First-principles data

hexagonal Y3IrNi2Al3 (10-10) (space group P-62m), 6.0 Å thin film by PBEsol -> surface energy 1.58 J/m2
monoclinic Co8NiPt2 (space group Cm) by r2SCAN+rVV10 (remark: doubtful: it includes the strain energy of another functional's geometry) -> energy of mixing from Co8Ni3 and Co8Pt3 in the C2/m structure 2.621 meV/atom
tetragonal MgMoRh2 (space group P4/mmm), point defect Cd_Mg, substituted fraction x = 1/8 by PET-OMAD-S (machine-learned potential) -> substitution energy 0.51 eV
tetragonal Mg3La4Ag (space group P4/mmm), point defect In_Ag, substituted fraction x = 1/4 by r2SCAN -> substitution energy -0.68 eV